Calculated properties

We ran rev-vdW-DF2 on the CCHCH2CC + O → CCHCHCC + OH reaction with all species adsorbed on Ru(0001) (remark: this method missed its lab check) and found that its transition-state energy relative to the separately adsorbed reactants is 1.59 eV.

When the surface step MoO2Br2* + Zn* → MoO2Br* + ZnBr* on an Mo(110) slab carrying 14.3 preadsorbed Zn atoms per nm² (supercell area of 1.12 nm²) is calculated with optB88-vdW//rev-vdW-DF2 (remark: the same calculation in rev-vdW-DF2 missed its lab check on clean surfaces' barriers; the barrier may be too low, as DFT didn't follow the whole path; DFT didn't follow the whole path), the transition-state energy relative to the separately adsorbed reactants is 0.34 eV.

When the reaction CH2CHCCH2* + O* → CH2CHCCH* + OH* on Ir(211) is calculated with rev-vdW-DF2 (remark: this method missed its lab check; a much lower path may exist), the transition-state energy relative to the separately adsorbed reactants is 1.69 eV.

We ran RPBE//rev-vdW-DF2 on the surface step Si2H6* + Cl* → SiH3SiH2* + HCl* on an Rh(111) slab carrying 4.0 preadsorbed Cl atoms per nm² (supercell area of 1.01 nm²) (remark: it may split as it lands; the path may rise further; only an estimate, as no saddle converged; further bonds break past the saddle; the top lies below the separated reactants or products) and found that its transition-state energy relative to the separately adsorbed reactants is -0.01 eV.